DFT results

ScTiB4 (space group P6/mmm)
functional: DFT-r2SCAN
ΔE_f: -1.01 eV atom⁻¹

KNaPb2O3 (space group C2)
functional: DFT-r2SCAN
ΔE_f: -1.38 eV atom⁻¹